DFT results

Crystal & Method & Remark & Result \\
\hline
an adatom of Ni on free-standing monolayer 1T-SnS2 & HSE06 & a hybrid suits the metal reservoir poorly; not checked against measurements & defect formation energy in the neutral charge state, with the Ni chemical potential set by fcc Ni 0.33 eV \\
Fe on Mo's site in free-standing monolayer 2H-MoSe2 & rev-vdW-DF2 & a lower bound, as the guest's own compounds aren't counted; not checked against measurements & formation energy of the neutral defect under Mo-rich conditions, with μ_Fe referenced to bcc Fe 2.42 eV; formation energy of the neutral defect under Se-rich conditions, with μ_Fe referenced to bcc Fe 0.57 eV \\
CH at an sulfur site in freestanding monolayer 2H-WS$_2$ & HSE06 & not checked against measurements & formation energy when neutral (from graphite, H2 gas and α-S) 2.71 eV \\
Co_Se defect in a free-standing 2H-WSe$_2$ monolayer & HSE06 & a hybrid suits the metal reservoir poorly; not checked against measurements & formation energy when neutral (from hcp Co and solid Se) 3.41 eV \\
free-standing GaS monolayer with Sn at the Ga site & r2SCAN+rVV10 & not checked against measurements & formation energy when neutral (from α-Sn and solid Ga) 2.06 eV \\
free-standing TiS$_3$ monolayer with Hf at the Ti site & rev-vdW-DF2 & not checked against measurements & formation energy when neutral (from hcp Hf and hcp Ti) -0.68 eV \\
As_S defect in a free-standing 2H-MoS$_2$ monolayer & rev-vdW-DF2 & not checked against measurements & charge-neutral formation energy, solid As and α-S references 2.16 eV \\
Se-for-S substitution in a suspended 2H Janus WSSe monolayer & HSE06 & not checked against measurements & charge-neutral formation energy, solid Se and α-S references 0.34 eV \\
OH on Te's site in free-standing monolayer 2H-MoTe2 & r2SCAN+rVV10 & the same atoms are lower as another defect; a lower bound, as the guest's own compounds aren't counted; not checked against measurements & formation energy for q = 0, Mo-rich, with μ_O set by O$_2$ gas and μ_H by H$_2$ gas -1.45 eV; formation energy for q = 0, Te-rich, with μ_O set by O$_2$ gas and μ_H by H$_2$ gas -1.12 eV \\
Ti on B's site in free-standing monolayer h-BN & rev-vdW-DF2 & depends on the cell's size; a lower bound, as the guest's own compounds aren't counted; not checked against measurements & formation energy of the neutral defect (B-rich, Ti from hcp Ti) 3.58 eV; formation energy of the neutral defect (N-rich, Ti from hcp Ti) 1.03 eV \\
S substituting for Pt in free-standing monolayer 1T-PtS$_2$ & HSE06 & a hybrid suits the metal reservoir poorly; not checked against measurements & formation energy when neutral (from α-S and fcc Pt) 3.46 eV; neutral-state formation energy at the Pt-rich chemical potential limit 4.18 eV; neutral-state formation energy at the S-rich chemical potential limit 2.02 eV \\
CH occupying one S site in an unsupported 1T-phase HfS$_2$ monolayer & HSE06 & depends on the cell's size; a lower bound, as the guest's own compounds aren't counted; not checked against measurements & E$_f$(q=0) under Hf-rich conditions with graphite and H$_2$ gas as the C and H references 1.49 eV; E$_f$(q=0) under S-rich conditions with graphite and H$_2$ gas as the C and H references 4.14 eV \\
free-standing InSe monolayer with Bi at the Se site & HSE06 & a lower bound, as the guest's own compounds aren't counted; not checked against measurements & E^f[D^0] at the In-rich limit, with solid Bi as the Bi reservoir 1.15 eV; E^f[D^0] at the Se-rich limit, with solid Bi as the Bi reservoir 2.44 eV \\
O2 on Se's site in free-standing monolayer PdSe2 (pentagonal) & rev-vdW-DF2 & not checked against measurements & neutral defect formation energy referenced to O$_2$ gas and solid Se -0.75 eV \\
O substituting for S in free-standing monolayer 1T-ZrS$_2$ & HSE06 & not checked against measurements & E$_{form}$ (neutral) relative to the isolated O$_2$ molecule and α-S -2.28 eV \\